[optB88-vdW//r2SCAN+rVV10] amorphous SiO2 with 4.1 OH/nm², reaction [C2H3O2]* + Ru(dmbd)(CO)3 → [C2H3O2]Ru(dmbd)(CO)2* + CO (Ru(dmbd)(CO)3 = tricarbonyl(2,3-dimethylbutadiene)ruthenium) at a full inhibitor layer of acetic acid (bound by AcOH + OH* → C2H3O2* + H2O; 3.4 per nm²), less one molecule per cell,, 1.45 nm² surface unit cell (remark: not checked against measurements; an unconfirmed saddle; one patch of a glass that a learned potential made; the slab has a lower form): apparent activation energy relative to the separated reactants = 0.79 eV, reaction barrier from the adsorbed state = 1.76 eV
[rev-vdW-DF2//r2SCAN+rVV10] a-Si3N4 with 4.3 NH2/nm² and 4.3 NH/nm², reaction N-[C4H8O]* + Hf(NMe2)4 → N-Hf(NMe2)3* + [C4H8O]NMe2* (Hf(NMe2)4 = tetrakis(dimethylamido)hafnium) at a full inhibitor layer of butanal (bound by butanal → C4H8O*; 0.9 per nm²), 1.16 nm² surface unit cell (remark: not checked against measurements; its edge-sharing tetrahedra may be unusually reactive; one patch of a glass that a learned potential made; the slab has a lower form): apparent activation energy relative to the separated reactants = 1.31 eV, reaction barrier from the adsorbed state = 2.16 eV, reaction energy with the products still adsorbed, referenced to the separated reactants = -0.10 eV